| crystal | space group | case | experiment | theory | remark | surface energy [J/m²] |
|---|---|---|---|---|---|---|
| trigonal intermetallic Al$_2$Cu | P$\bar{3}$m1 | (0001) surface, 12.4 Å film | - | PET-MAD-S 1.6 (machine-learned potential) | - | 1.02 |
| orthorhombic hafnium zirconium niobium nitride HfZrNbN$_3$ | Imm2 | (010) surface, 6.7 Å film | - | PET-MAD-S 1.6 (machine-learned potential) | - | 1.33 |
| In2GaSb3 | Imm2 | (100) surface, 4.5 Å film | - | PET-OMat-S (machine-learned potential) | - | 0.31 |
| orthorhombic intermetallic TaW$_2$Mo$_2$ | Fmm2 | (010) surface, 9.1 Å film | - | PET-OMAD-S (machine-learned potential) | - | 3.10 |
| TiCuAl3 | P3m1 | (11-20) surface, 4.2 Å film | - | MACE-MPA-0 (machine-learned potential) | - | 1.17 |
| indium phosphide InP | - | (110) surface, 8.3 Å film | surface energy 0.86 J/m² (single crystal, (110) face, indentation bend fracture) | LDA | doubtful: it includes the strain energy of another functional's geometry | 0.81 |
| orthorhombic cobalt boride Co$_3$B | Pnma | (001) surface, 10.9 Å film | - | r2SCAN+rVV10 | doubtful: it includes the strain energy of another functional's geometry | 3.06 |
| orthorhombic intermetallic CoPt$_2$Ni | Pmmm | (110) surface, 6.4 Å film | - | BLYP | doubtful: it includes the strain energy of another functional's geometry | 1.28 |